Simulation summary

At the r²SCAN and r²SCAN+rVV10 level, Sr6Te5Se (C2/m) shows a clamped-ion dielectric permittivity ε(∞) of 5.28, an ionic dielectric constant ε_ion of 5.12, an index of refraction of 2.30, a birefringence magnitude of 0.001, an electronic zero-frequency reflectivity R(0) of 0.155 and an electronic contribution to the polarizability of 60.5 Å³ per formula unit.